Computed values

Task: estimate the r2SCAN+rVV10 result for the PtTeSe/WTeS vdW heterojunction.
Answer: interlayer binding energy 16.29 meV/Å^2, d$_{interlayer}$ 3.347 Å and interfacial dipole shift 0.017 eV

Q: What does r2SCAN give for PdH on a Si(111) substrate?
A: The interfacial energy is -1.04 J m⁻².